Task: estimate the r2SCAN on r2SCAN+rVV10 geometries result for a Cl atom (in Cl4Mo; bonded to Mo, and to 3 Co of the surface) of reacted MoCl5 (split into Cl4Mo (on Co) and Cl (on Co)) on bare Co(0001) (coverage 1.19 per nm²) (remark: other products may be lower).
Answer: Bader atomic charge q(Cl) in the electronic ground state -0.58 e, Cl Bader charge (core-hole state, incl. hole charge) -0.06 e and number of electrons gained by the adsorbate on core-hole formation from Bader analysis, which overestimates the charge transfer 0.66

Task: estimate the optB88-vdW//r2SCAN+rVV10 result for H2 adsorbed on clean rhodium (111) surface (in-plane cell area 0.99 nm²) (remark: not checked against measurements; its electronic state is in doubt; r2SCAN+rVV10's magnetism here may be an artefact; the adsorbed molecule has a nearly broken bond).
Answer: ΔE_ads for the molecularly adsorbed state (negative = stable) -0.37 eV

Q: What does r2SCAN+rVV10 give for 1T-HfS2 monolayer, free-standing, with one top-side S point vacancy and one V atom (initial adsorption site, atom arriving from below) (remark: this method missed its lab check)?
A: The z coordinate relative to the sheet's mid-plane is -1.88 angstrom.

Task: estimate the rev-vdW-DF2 result for the reaction Sc(N(CH3)2)3* + H* → Sc(N(CH3)2)2* + HN(CH3)2* on Al/Sc-terminated Al3Sc(111) (remark: this method puts whole depositions too far uphill).
Answer: energy of reaction with all species adsorbed separately 0.24 eV

Task: estimate the DFT (r2SCAN) result for Cl on S's site next to a vacancy of S in 2H-WS2 (space group P63/mmc) (2H polytype, at the measured lattice, charge +1).
Answer: mean Bader charge on 2 W atoms at 1.7 Å from the defect centre 1.15 e, atoms-in-molecules (AIM) charge of one tungsten atom 1.8 Å from the defect's center 1.16 e and mean Bader charge on 12 S atoms at 3.5 Å from the defect centre -0.66 e

Task: estimate the DFT (r2SCAN) result for Sn_i migration in Si (path: the lowest for long-range travel, charge +2).
Answer: diffusion energy barrier 1.33 eV

Q: What does rev-vdW-DF2 give for Mg in place of one Si atom 3.1 Å below the Si-terminated C54-TiSi2(111) surface (axes a < b < c) (remark: the clean surface is partly reconstructed)?
A: The height of the magnesium atom over the uppermost atoms of the pristine surface is -3.07 angstrom, the Mg displacement from the ideal lattice site is 0.05 angstrom, the minimum Mg–Si interatomic distance is 2.63 angstrom, the minimum Mg–Ti interatomic distance is 2.69 angstrom, the Bader charge on Mg is 1.45 e and the maximum displacement of the host atoms is 0.21 angstrom.

Task: estimate the rev-vdW-DF2//r2SCAN+rVV10 result for (cyclopentadienyl)tris(dimethylamido)hafnium adsorbed on a full inhibitor layer of acetylacetone (enol) (bound by Hacac + NH2* → C5H7O2* + NH3; 3.4 per nm²), less one molecule per cell, on NH2/NH-terminated amorphous Si3N4 (4.3 NH2/nm², 4.3 NH/nm²) (in-plane cell area 1.16 nm²) (remark: not checked against measurements; one patch of a glass that a learned potential made; the slab has a lower form).
Answer: ΔE_ads for the molecularly adsorbed state (negative = stable) -0.78 eV

Task: estimate the r2SCAN with semicore states result for an O atom (bonded to 2 In and 2 Ga at 1.89 to 2.21 Å) in amorphous oxide of In and Ga in the atomic ratio 1:1 (pristine, quenched model 3) (remark: such values missed their lab check; a learned potential made the glass; the sign means little, as η is near 1).
Answer: ¹⁷O quadrupole coupling constant (C_Q) -0.93 MHz

Task: estimate the DFT (r2SCAN) result for substitutional N at the O site in a-InGaZnO with In:Ga:Zn = 1:3:2 (charge +1, as N bonded to an O, with O bonded to Ga at 1.91 Å, Zn at 2.05 Å, and N bonded to Ga at 1.92 Å, Ga at 1.92 Å, Ga at 1.99 Å) (remark: a learned potential made the glass).
Answer: bond length d(O-N) 1.577 angstrom, wavenumber of the highest harmonic normal mode of the defect in a frozen host 765 cm-1, Bader charge of that O -0.86 e and Bader charge of that N -0.99 e

Task: estimate the RPBE ΔSCF on r2SCAN+rVV10 geometries result for a surface Al atom (bonded to 6 Ru and 4 Al, and to Cl of the adsorbate; 0.1 Å below the adsorbate-free surface's top heavy atom) beside intact adsorbed WCl6 on clean RuAl(110) surface (coverage 1.00 × 10¹⁴ cm⁻²) (remark: its lab check passed, but had no case like this; its calibration, in a metal, may not carry over; at best metastable, as a reacted form is lower).
Answer: Al 2p3/2 binding energy (referenced to the Fermi level, calibrated to one measured line) 72.26 eV

Task: estimate the transition-state theory on r2SCAN on r2SCAN+rVV10 geometries result for one Kr atom in hydrogenated amorphous silicon nitride (SiN:H) with 20% H (modelled as Si44N62H26) (remark: not checked against measurements; the glass is a bond-switching model; uncertain by an order of magnitude or more; a real film may be far more permeable).
Answer: common logarithm of the infinite-dilution permeability in mol m⁻¹ s⁻¹ Pa⁻¹ at T = 25 °C (median of 5 supercells) -92.6, common logarithm of the infinite-dilution permeability in mol m⁻¹ s⁻¹ Pa⁻¹ at T = 200 °C (median of 5 supercells) -63.8 and common logarithm of the infinite-dilution permeability in mol m⁻¹ s⁻¹ Pa⁻¹ at T = 400 °C (median of 5 supercells) -49.2

Q: What does optB88-vdW//rev-vdW-DF2 give for the reaction Co(CO)* → Co* + CO* on Si-terminated CoSi2(111) precovered with 2.7 Co per nm² (slab cell with a surface area of 1.12 nm²) (remark: the same calculation in rev-vdW-DF2 missed its lab check on clean surfaces' barriers; the program warned about an electronic state; only an estimate, as no saddle converged)?
A: The Ea,rev (from separately adsorbed products) is 1.20 eV.

Task: estimate the r2SCAN + T-matrix and Boltzmann transport result for a P-on-B substitution in zincblende BN (1 × 10²⁰ cm⁻³ defects in the +1 charge state, 1 unpaired electron each, excluding scattering by free carriers) (remark: this method missed its lab check on dopants that give free carriers; leaves out scattering by the defect's spin or reorientation).
Answer: average mass-only phonon-defect scattering rate at 3 THz 0.062 ns⁻¹, average mass-only phonon-defect scattering rate at 4 THz 0.21 ns⁻¹, average mass-only phonon-defect scattering rate at 6 THz 1.4 ns⁻¹, average mass-only phonon-defect scattering rate at 8 THz 6.9 ns⁻¹, average mass-only phonon-defect scattering rate at 12 THz 110 ns⁻¹ and average mass-only phonon-defect scattering rate at 16 THz 84 ns⁻¹

Q: What does CCSD(T)//ωB97X-D3(BJ) give for dissociative electron ionisation of an isolated SO2Br2 molecule into SOBr2⁺, atomic oxygen and 2 outgoing electrons (remark: not checked against measurements)?
A: The 0 K thermochemical threshold energy is 14.22 eV.

Q: What does r2SCAN on r2SCAN+rVV10 geometries give for a surface Mo atom (bonded to 2 O and 10 Mo, and to O of the adsorbate; 1.1 Å below the adsorbate-free surface's top heavy atom) beside intact adsorbed CoCp(CO)2 on half-monolayer (2×1) phase of O in triply coordinated sites on Mo(110) (coverage 0.89 × 10¹⁴ cm⁻²)?
A: The Bader atomic charge q(Mo) in the electronic ground state is 0.78 e and the Mo Bader charge (core-hole state, incl. hole charge) is 0.32 e.

Task: estimate the r2SCAN+rVV10//rev-vdW-DF2 result for SiH3SiH(ads) → SiH3(ads) + SiH(ads) on Si-terminated t-MoSi2(112) (remark: the same calculation in rev-vdW-DF2 missed its lab check).
Answer: activation energy (Ea) relative to the adsorbed reactant state 0.66 eV

Task: estimate the DD-r2SCAN result for an O monovacancy next to a Nb-on-Hf substitution in monoclinic HfO2 (space group P2_1/c) (O site type: 3 × Hf at mean 2.08 Å, spin polarization 0 μB at q = +3 and 1 μB at q = +2) (remark: the pair isn't bound at some charges; such values missed their lab check).
Answer: vertical photoluminescence energy for electron capture at charge +3 1.98 eV and vertical optical transition energy for electron ionization at q = +2 4.27 eV

Task: estimate the harmonic transition-state theory on RPBE//rev-vdW-DF2 result for the CH2C* → CHC* + H* step on the Si-terminated RhSi(011) slab (MnP prototype, axes b < a < c).
Answer: log10 k_fwd (s⁻¹) at 200 °C 0.6, log10 k_fwd (s⁻¹) at 300 °C 2.7, log10 k_fwd (s⁻¹) at 400 °C 4.3 and log10 of the reverse rate constant in s⁻¹ at 300 °C, per site at unit coverages 4.6

Q: What does r2SCAN ΔSCF give for an O atom (neighbours Ga at 1.89 Å (which has 4 O), In at 2.03 Å (4 O), Zn at 2.09 Å (4 O); 2.01 Å from the defect) at an O vacancy (charge 0; the missing O was bonded to 1 In, 2 Ga and 1 Zn; nearest metals Zn at 1.7 Å, Ga at 1.8 Å, Ga at 1.9 Å, In at 2.5 Å and Zn at 3.7 Å) in amorphous InGaZnO4 with a low mass density of 5.24 g cm⁻³ (remark: not checked against measurements; a learned potential made the glass)?
A: The ΔBE(O 1s) relative to the O mean in the defect-free film is -0.30 eV.

Q: What does DFT (r2SCAN) give for the O2 interstitial in amorphous Ga-Zn oxide with a cation ratio of Ga:Zn = 1:1 (void-adjacent site where it sits as triplet O2 in charge state 0, one O not bonded to any metal, the other bonded to Zn at 2.39 Å) (remark: a learned potential made the glass; not checked against measurements, and a related check on crystals missed; one site in one model)?
A: The (0/2-) defect level below the bottom of the conduction band is 0.58 eV, the (0/-) defect level below the bottom of the conduction band is 0.91 eV and the (-/2-) defect level below the bottom of the conduction band is 0.25 eV.

Task: estimate the rev-vdW-DF2//r2SCAN+rVV10 result for the reaction SiMe3(NMe2) → SiC4H12N* + CH3* (SiMe3(NMe2) = (dimethylamino)trimethylsilane) on pristine amorphous Al2O3 (in-plane cell area 1.11 nm²) (remark: not checked against measurements; one patch of a glass that a learned potential made).
Answer: energy change of reaction from isolated reactants to adsorbed products -2.30 eV

Q: What does LAK + Boltzmann transport with a constant mean free path give for Ga2Hf (space group I4_1/amd) (after r2SCAN structural relaxation) (remark: the same calculation in r2SCAN missed its lab check)?
A: The Hall carrier concentration nH at 295 K (from the magnitude of the mean RH) is 20.3 ×10²² cm⁻³ and the Hall mobility at 295 K normalized to a 1 nm mean free path is 0.164 cm² V⁻¹ s⁻¹.

Q: What does hybrid DFT (HSE06) give for C substitutional at the Se site of freestanding single-layer GaSe (remark: the defect holds the carrier little better than the perfect sheet does; a charge is only barely stable; such values missed their lab check)?
A: The (2+/+) defect level above the top of the valence band is -0.33 eV, the (2+/+) defect level below the bottom of the conduction band is 3.17 eV and the (+2/+1) charge transition level relative to the vacuum level is -6.64 eV.